DFT results

NbWSe4 (C2/m), +2% biaxial strain in the (100) plane, other dimensions held by PBE+D3(BJ) => energy relative to the unstrained cell 10.07 meV/atom, mean in-plane stress, positive in tension 3.898 GPa
MgTe (Fm-3m, cubic), -2% uniaxial deformation along [111] by r²SCAN+D3(BJ)+SOC => energy relative to the unstrained cell 2.783 meV/atom, uniaxial stress, positive in tension -1.724 GPa